Computed values

Ba2Mg2SeS3 (space group Pmm2) by r2SCAN+D3(BJ) => calculated bandgap energy 2.55 eV
Ca4N2ClI (space group R-3m), +2.4% biaxial strain in the (11-20) plane by HSE06 => calculated bandgap energy 3.17 eV
Ni3Pb (space group P63/mmc) by PBEsol+DMFT => calculated bandgap energy 0.00 eV
BaSbH (space group R3m) by r2SCAN0 => calculated bandgap energy 1.72 eV